formula & space group & theory & remark & energy of mixing from RbMgSb and AgMgSb in the P4/nmm structure [meV/atom] \\
\hline
Rb3AgMg4Sb4 & No. 107 & PET-OMAD-S (machine-learned potential) & doubtful: the cell and its end members may not have kept one structure & 42.81 \\